crystal, space group, system, experiment, method, remark, result
hexagonal Pt2GaGe2, P63/mmc, -, -, r²SCAN, -, ΔE_f -0.47 eV per atom
orthorhombic AcCdAsSe, Pmmn, -, -, DD-r2SCANH with spin-orbit coupling, -, "DD-r²SCANH direct–fundamental gap difference E_g,dir − E_g 0.10 eV"
rhombohedral NdSc(BO3)2, R-3, -, -, r²SCAN, without LO-TO splitting, highest phonon wavenumber at q = 0 (without LO–TO splitting) 1244 cm-1
TiPt2Zn, I4/mmm, (213) surface, -, r²SCAN, -, work function 4.67 eV
tetragonal MgBe10C4N2, P-4m2, -, -, r²SCAN, -, bulk elastic modulus 191 GPa
rhombohedral CaCO3, R3m, (01-12) surface plane, "CaCO3 (R-3c): surface energy 0.23 J/m² (single crystal, solid-vapour)", r²SCAN, perhaps lowered by a distortion, surface energy γ 0.55 J/m²
stannite Cu2HgSnTe4, -, -, "density 6.76 g/cm³ (stannite, 300 K, X-ray)", HSEsol, -, theoretical direct band gap 0.43 eV; ρ_calc 6.78 g/cm³; energy relative to competing phases -15 meV atom⁻¹
orthorhombic Mg2TlSn2As5, C2221, (100) surface plane, -, r2SCAN+rVV10, -, valence band maximum below the vacuum level 3.78 eV
trigonal Ti2Al2N, P-3m1, -, -, PBEsol, -, magnetic moment per atom 0.00 μB/atom
hexagonal TiInB, P-6m2, -, -, r²SCAN, -, ρ_calc 6.47 g/cm³; cohesion energy 5.05 eV per atom; DOS at E_F 0.459 per eV per atom
monoclinic Hf6C5, C2/m, -, -, r²SCAN, -, magnetic moment per atom 0.00 μB/atom
tetragonal Cr3Mn10Si5, I4mm, -, -, r²SCAN, -, ρ_calc 6.10 g/cm³; energy relative to competing phases 72 meV atom⁻¹; cohesion energy 3.89 eV per atom; DOS at E_F 0.48 per eV per atom